DFT results

- addition reaction CrO2Cl2 + N2H4 → CrO(NH2NH)(OH)Cl2 in the gas phase: ωB97X-D3(BJ) Hirshfeld charge on the Cr in the first reactant 0.70 e, H-N distance (reacting bond in the second reactant) 1.02 Å, H-N Mayer bond order (reacting bond in the second reactant) 0.99